Calculated properties

Compound, Space group, Case, Functional, Remark, Substitution energy [eV]
NbTiHf2Si8, #6, "Sc substitutional on Hf (site 1 of 2), 1 out of 4", DFT (PBEsol), -, -0.2
Sc4AsSb3, Cmmm, "Sn substituting for Sb (site 2 of 2), 1 in 12", SG4, doubtful: it includes the strain energy of another functional's geometry, 1.0
YVO4, I41/amd, "Ir substituting for Y, 1 in 6", DFT (LDA), doubtful: it includes the strain energy of another functional's geometry, 11.0
La2BiO2, I4/mmm, "Nb substituting for Bi, 1 in 5", DFT (r2SCAN), -, 4.8
Sc3ZrGe2C2, P3m1, "Hf substituting for Sc (site 1 of 3), 1 in 12", SOGGA11, doubtful: it includes the strain energy of another functional's geometry, -0.5
Y2Pt3PdGa4, C222, "Ge substituting for Ga (site 2 of 3), 1 in 12", hybrid DFT (HSE06), -, 0.2
Ca4InSb, P4/mmm, "Cd substituting for Sb, 1 in 4", r2SCAN-L, -, 3.0
Mn4N3, #139, "Cu substitutional on Mn (5-fold site), 1 out of 20", PET-OMat-S (machine-learned potential), -, 1.7
Cu2Sb-type manganese aluminum germanide, #129, "As substitutional on Al, 1 out of 8", hybrid DFT (HSE06), doubtful: it includes the strain energy of another functional's geometry, 0.5
monoclinic gallium sesquiselenide, -, "Ca substitutional on Ga (site 2 of 2), 1 out of 20", hybrid DFT (HSE06), -, -1.0
Sc3SiC, #221, "Sn substitutional on Si, 1 out of 8", r2SCAN+rVV10, -, -0.6
NiTa2O6, P42/mnm, "Sc substituting for Ta, 1 in 8", DFT (LDA), doubtful: it includes the strain energy of another functional's geometry, 0.8